W substituting for Al at the Σ5 (310)[001] symmetric tilt grain boundary in L1_2-Al3Sc (Al-site substitution, d = 2.5 Å from the GB plane, GB area per solute 1.06 nm²) was studied in r²SCAN (remark: not checked against measurements), where its segregation energy relative to a substitutional site in bulk Al3Sc (negative = favorable segregation) equals -1.03 eV.